Calculated properties

oxygen vacancy near the a-HfO$_2$/a-In$_2$O$_3$ interface (a-In$_2$O$_3$ side of interface 1, d = 1.3 Å) was studied in TASK (remark: one site in one model; one charge is only metastable; the glass itself may hold the carrier; a nearby site is lower; a lower state of another sort isn't counted; a lower structure may be missing; the same calculation in HSE06 missed its lab check), where its E$_t$ − E$_v$ (+2/0), a-In$_2$O$_3$ equals 2.57 eV.